formula & space group & case & method & DFT-RPBE adsorption energy Ead of molecularly adsorbed CO₂ [eV] \\
\hline
orthorhombic iridium monosilicide & - & (011) facet & RPBE & -0.29 \\
intermetallic Ba₃In₄Bi₄ & Immm, No. 71 & (121) facet & RPBE & -0.22 \\